r2SCAN, from the Fermi surface gives Ti$_{5}$VRh$_{6}$ (Immm) a mean plasma frequency of 2.76 eV.
r2SCAN, from the Fermi surface predicts that MnAl3 (I4/mmm) has a mean plasma frequency of 4.00 eV.
r2SCAN, from the Fermi surface predicts that tetragonal tungsten disilicide (I4/mmm) has a mean plasma frequency of 2.73 eV. In experiments on WSi2 (I4/mmm), the plasma energy is 1.7 eV (in the basal plane, optical).
r2SCAN, from the Fermi surface gives Tb$_{2}$TiAl$_{9}$ (P4/mmm) a mean plasma frequency of 4.89 eV.
r2SCAN, from the Fermi surface predicts that Ba$_{2}$Ca$_{3}$Al$_{5}$Si$_{5}$ (P-6m2) has a mean plasma frequency of 3.32 eV.
r2SCAN, from the Fermi surface predicts that CaLu2Co9 (R-3m) has a mean plasma frequency of 3.18 eV.
r2SCAN, from the Fermi surface predicts that Fe$_{4}$Co$_{5}$ (I4/mmm) has a mean plasma frequency of 6.50 eV.
r2SCAN+rVV10, from the Fermi surface predicts that Y$_{2}$Rh$_{3}$Sn$_{5}$ (Cmc2$_{1}$) has a mean plasma frequency of 3.21 eV.
r2SCAN, from the Fermi surface gives Y166 (P6/mmm) a mean plasma frequency of 3.71 eV.
r2SCAN, from the Fermi surface predicts that Mn$_{3}$Co$_{4}$Ga (I4/mmm) has a mean plasma frequency of 2.87 eV.
r2SCAN, from the Fermi surface gives HoIrSn (P-62m) a mean plasma frequency of 3.42 eV.
r2SCAN, from the Fermi surface gives MnRhBe2 (Fm-3m) a mean plasma frequency of 6.06 eV.
r2SCAN, from the Fermi surface gives G-phase Ti$_{6}$Ni$_{16}$Ge$_{7}$ a mean plasma frequency of 1.99 eV.
r2SCAN, from the Fermi surface predicts that ScCu$_{5}$ (F-43m) has a mean plasma frequency of 4.09 eV.
r2SCAN, from the Fermi surface gives MnRhSi (Pnma) a mean plasma frequency of 3.25 eV.
r2SCAN+rVV10, from the Fermi surface gives Rh$_{2}$CuSb (I4/mmm) a mean plasma frequency of 5.99 eV.
r2SCAN, from the Fermi surface predicts that AlB2-type ThNi$_{2}$ has a mean plasma frequency of 4.62 eV.
r2SCAN, from the Fermi surface gives Fe$_{3}$Ni$_{13}$ (Im-3m) a mean plasma frequency of 6.16 eV.
r2SCAN, from the Fermi surface gives La$_{3}$MgAl$_{2}$ (P-3m1) a mean plasma frequency of 1.97 eV.
r2SCAN, from the Fermi surface predicts that NbCo$_{6}$Al$_{5}$ (Cmmm) has a mean plasma frequency of 3.72 eV.
r2SCAN, from the Fermi surface gives VCuAl$_{2}$ (P4/mmm) a mean plasma frequency of 3.41 eV.
r2SCAN, from the Fermi surface gives Fe$_{2}$Co$_{2}$Al$_{7}$ (C2/m) a mean plasma frequency of 3.42 eV.
r2SCAN, from the Fermi surface predicts that YMgIn (P-62m) has a mean plasma frequency of 1.70 eV.
r2SCAN, from the Fermi surface predicts that Er3CuAu2Al3 (P-62m) has a mean plasma frequency of 3.99 eV.
r2SCAN, from the Fermi surface predicts that NbFeAl (Cmcm) has a mean plasma frequency of 2.12 eV.
r2SCAN, from the Fermi surface gives ThFe$_{3}$Al$_{2}$ (P6/mmm) a mean plasma frequency of 3.03 eV.
r2SCAN, from the Fermi surface gives TaCoSi (Pnma) a mean plasma frequency of 1.48 eV.
r2SCAN, from the Fermi surface gives SrGdRh$_{4}$ (F-43m) a mean plasma frequency of 4.45 eV.
r2SCAN, from the Fermi surface gives OsAl$_{6}$ (Cmcm) a mean plasma frequency of 3.25 eV.
r2SCAN, from the Fermi surface predicts that CaCuSb (P6$_{3}$/mmc) has a mean plasma frequency of 0.38 eV.
r2SCAN, from the Fermi surface predicts that Fe5CoAl6 (P2/m) has a mean plasma frequency of 2.27 eV.
r2SCAN, from the Fermi surface predicts that WIr$_{2}$ (Cmcm) has a mean plasma frequency of 4.36 eV.